Calculated properties

Within r2SCAN+rVV10, perovskite CaTiO3 with 4 Ca replaced by Bi and 4 Ti by Sc in a supercell of 8 formula units (one quasi-random cell, stress-free, space group Cc, pseudocubic axes a ≤ b ≤ c) (remark: not checked against measurements; the perovskite cell's tilts and polarity may come from its cation order) is found to have an average bond angle at anions shared by neighboring octahedra of 151.8 degrees and a maximum angular distortion of the unit cell from 90° of 0.5 degrees. Within r2SCAN+rVV10, perovskite CaTiO3 with 1 Ca replaced by Na and 1 Ti by Ta in a supercell of 8 formula units (one quasi-random cell, stress-free, space group P1, pseudocubic axes a ≤ b ≤ c) (remark: not checked against measurements; the perovskite cell's tilts and polarity may come from its cation order) is found to have an average bond angle at anions shared by neighboring octahedra of 154.1 degrees and a maximum angular distortion of the unit cell from 90° of 1.0 degrees.